amorphous InGaZnO4 generated with a cooling rate of 3 K/ps, O atom (bonded to 2 In and 1 Ga at 1.85 to 2.16 Å), melt-quench model no. 2, without defects
functional: DFT (r2SCAN)
remark: such values missed their lab check; a learned potential made the glass
quadrupole coupling C_Q of ¹⁷O: -3.81 MHz
field-gradient asymmetry η: 0.84